PBEsol ΔSCF on HSE06 geometries gives a Hf atom (bonded to 7 O at 1.99 to 2.45 Å; 0.6 Å into the amorphous HfO2 from the interface) in a stack of a-HfO2-coated a-SiO2 (model structure 2) (remark: atoms' shifts narrowly missed their lab check; one small model of the interface; the frozen core made Hf's shifts 21% too large in test molecules) an EB − ⟨EB⟩ for Hf 4f (average taken inside the amorphous HfO2) of 0.42 eV, a Hf 4f binding energy shift without final-state screening, measured from the average line inside the amorphous HfO2 of 0.27 eV and a final-state screening component of the Hf 4f XPS shift from the mean line in the bulk-like region of the amorphous HfO2 of 0.15 eV.
r²SCAN ΔSCF predicts that the C-C pair (C_O–C_O) in monoclinic hafnium dioxide (charge -2, on the O site with 4 Hf at 2.14 to 2.25 Å and the O site with 3 Hf at 2.04 to 2.14 Å, atom: Hf with 5 O at 2.03 to 2.48 Å and 2 C at 2.11 to 2.17 Å, 2.1 Å from the defect) (remark: such values missed their lab check, which had only other elements; the frozen core may make Hf's shifts 10 to 20% too large) has a Hf 4f XPS chemical shift relative to the defect-free host of -2.05 eV, an initial-state term of ΔEB(Hf 4f) (defective minus perfect crystal) of -1.62 eV and a final-state contribution to the Hf 4f core-level shift relative to the perfect crystal of -0.43 eV.
r²SCAN ΔSCF gives W substituting for Hf (W_Hf) in ordered Hf0.5Zr0.5O2 (space group No. 7) (polar orthorhombic phase, Hf and Zr in alternate (001) planes, charge +2, atom: Hf with 7 O at 2.02 to 2.32 Å, 3.8 Å from the defect) (remark: such values missed their lab check, which had only other elements; the frozen core may make Hf's shifts 10 to 20% too large) a Hf 4f XPS chemical shift relative to the defect-free host of 0.35 eV, an initial-state term of ΔEB(Hf 4f) (defective minus perfect crystal) of 0.35 eV and a final-state contribution to the Hf 4f core-level shift relative to the perfect crystal of 0.00 eV.
HSE06 ΔSCF predicts that a Hf atom (bonded to 7 O at 2.04 to 2.28 Å; 6.4 Å into the orthorhombic HfO2 from the interface) in a stack of o-HfO2(100) on a-Al2O3 (remark: atoms' shifts narrowly missed their lab check; one small model of the interface; the frozen core made Hf's shifts 21% too large in test molecules) has a Hf 4f core-level shift relative to the mean binding energy inside orthorhombic HfO2 of 0.02 eV.
r²SCAN ΔSCF gives a Hf atom (bonded to 1 F at 2.02 Å and 5 O at 2.02 to 2.19 Å; bonded to the added F; 3.1 Å into the monoclinic HfO2(010) from the electrode's outer plane) at F on O's site (1.6 Å into the monoclinic HfO2(010) from the electrode's outer plane) in a stack of monoclinic HfO2(010) between TiN(001) electrodes with 7.5 more O per nm² (remark: atoms' shifts narrowly missed their lab check; one small model of the interface; the shift's zero is unsure by a few tenths of an eV; the frozen core made Hf's shifts 21% too large in test molecules) a Hf 4f binding energy shift referenced to the average in defect-free monoclinic HfO2(010) at 3–5.5 Å from the metal of 0.25 eV.